First-principles data

When the (110) surface plane of sellaite (MgF₂) (16.4 Å film) is calculated with AM05, the VBM depth below vacuum is 8.48 eV.

When the (010) surface plane of orthorhombic Cd₃S₂Te in Fdd2, orthorhombic (6.4 Å film) is calculated with HSE06, the VBM depth below vacuum is 6.25 eV.

When the (100) surface plane of tetragonal Al₂BAs₃ in I-4m2, tetragonal (3.8 Å film) is calculated with N12-SX, the VBM depth below vacuum is 5.35 eV.

When the (001) surface plane of monoclinic Ca₂BiF in P2₁/c, monoclinic (10.3 Å film) is calculated with HSE06, the VBM depth below vacuum is 4.38 eV.

We ran HLE16 on the (010) surface of Cu2O3 in Fdd2 (14.9 Å film) and found that its VBM depth below vacuum is 8.57 eV.

When the S_Se defect (3-fold site) in a sheet of Bi₂Se₂Te (12.5% S) is calculated with sX-LDA (remark: doubtful), the VBM depth below vacuum is 5.96 eV.

We ran r2SCAN+D3(BJ)-ATM on the (001) surface of LaBiO4 in C2/c (10.3 Å film) and found that its VBM depth below vacuum is 5.93 eV.

We ran HSE06 on the (110) surface of InGa2Sb3 in Cmc21 (8.6 Å film) and found that its VBM depth below vacuum is 5.06 eV.

When the (11-20) surface plane of rhombohedral MgHgZn₂S₄ in R3m, rhombohedral (3.9 Å film) is calculated with r2SCAN, the VBM depth below vacuum is 6.40 eV.

When the (10-10) surface plane of trigonal Ga₆P₅As in P31m, trigonal (17.4 Å film) is calculated with PBEsol, the VBM depth below vacuum is 5.18 eV.

When the (100) surface plane of orthorhombic CsAc₂F₇ in Cmmm, orthorhombic (15.5 Å film) is calculated with HSE06, the VBM depth below vacuum is 8.75 eV.

We ran HSEsol on the (010) surface plane of monoclinic In₃GaPAs₃ in Cm, monoclinic (6.3 Å film) and found that its VBM depth below vacuum is 5.46 eV.

When the (11-20) surface plane of trigonal NaCuBrI in P3m1, trigonal (8.7 Å film) is calculated with HSE06, the VBM depth below vacuum is 5.69 eV.

We ran LAK on the (001) surface plane of orthorhombic Li₉BiSb₂ in Immm, orthorhombic (6.9 Å film) and found that its VBM depth below vacuum is 3.97 eV.

We ran BLYP on the (11-20) surface plane of hexagonal CaZnPH in P6₃mc, hexagonal (9.9 Å film) and found that its VBM depth below vacuum is 3.72 eV.

When the (100) surface plane of stannite-type Cu₂CdSiTe₄ (15.2 Å film) is calculated with r2SCAN, the VBM depth below vacuum is 5.42 eV.

When the (010) surface plane of monoclinic Sr₂Cu₂HfSe₅ in C2/m, monoclinic (4.0 Å film) is calculated with optPBE-vdW, the VBM depth below vacuum is 5.24 eV.

We ran optB88-vdW on the (100) surface plane of triclinic BaI₄ in P-1, triclinic (5.7 Å film) and found that its VBM depth below vacuum is 6.12 eV.

When a freestanding sheet of trigonal AsSeCl in P3m1, trigonal (2 layers) is calculated with LDA (remark: doubtful), the VBM depth below vacuum is 4.71 eV.

When the (11-20) surface plane of hexagonal YScCSe in P6₃mc, hexagonal (9.0 Å film) is calculated with r2SCAN, the VBM depth below vacuum is 4.09 eV.

We ran HSE06 on the (100) surface plane of orthorhombic CsLi₂Sb in Pmmn, orthorhombic (14.3 Å film) and found that its VBM depth below vacuum is 3.69 eV.

When the (11-20) surface plane of trigonal CdGeTeO₆ in P312, trigonal (7.6 Å film) is calculated with HSE06, the VBM depth below vacuum is 8.35 eV.

When the (001) surface plane of orthorhombic BiInSe₃ in Pnma, orthorhombic (13.5 Å film) is calculated with r2SCAN, the VBM depth below vacuum is 5.76 eV.

When the (110) surface of ZnO in I4cm (4.5 Å film) is calculated with PBEsol, the VBM depth below vacuum is 5.78 eV. In the lab, ZnO (P63mc) shows an ionisation energy of 7.47 eV (valence band maximum relative to vacuum).